Computed values

* calcite-type FeBO3 (space group R-3c), gap: own, wavelength: 1150, thickness: 200: r2SCAN+U with independent particles and r2SCAN+U's gap, at 1150 nm refractive index n at 1150 nm (below the direct band gap) 2.20, birefringence Δn at 1150 nm for a photon energy below the direct gap 0.077